tetragonal Mn₂ZrSe₄ in P4₁22 by HSE06 -> computed band gap Eg 0.91 eV
trigonal NaTl₃(SeO₃)₂ in P3̄m1 by r2SCAN -> computed band gap Eg 3.40 eV
trigonal CsLiSeO₄ in P31c by HSE06 -> computed band gap Eg 6.15 eV
La2Ni4BiAs3 in P-4m2 by HSE06 -> computed band gap Eg 0.00 eV
monoclinic Tl₂Np₂HfS₆ in C2/m by HSE06 -> computed band gap Eg 1.89 eV
Na3RuBr7 in Cm by r2SCAN+rVV10 -> computed band gap Eg 0.35 eV
monoclinic Ti₃Te₂Se₂ in C2/m by HSE06 -> computed band gap Eg 0.00 eV
TlBe2PuF8 in R-3 by HSE06 -> computed band gap Eg 3.79 eV
alpha-chromium(III) phosphate by HSE06 -> computed band gap Eg 4.46 eV
Cs2Hg2MnCl4 in I4/mmm by HSE06 -> computed band gap Eg 2.33 eV
triclinic Sb(CH₃)(N₃)₂ in P1̄ by HSE06 -> computed band gap Eg 3.67 eV
monoclinic C₁₀H₁₀Cl₂N₂O₄ in P2₁/c by HSE06 -> computed band gap Eg 4.18 eV
monoclinic La₂CuPtO₆ in P2₁/c by r2SCAN -> computed band gap Eg 0.37 eV
triclinic CuCd₂(PO₄)₂ in P1̄ by HSE06 -> computed band gap Eg 4.11 eV
tetragonal BaAg₄Al₄ in P4₂/nmc by r2SCAN -> computed band gap Eg 0.00 eV
CrTa2O5N in C2/m by HSE06 -> computed band gap Eg 3.14 eV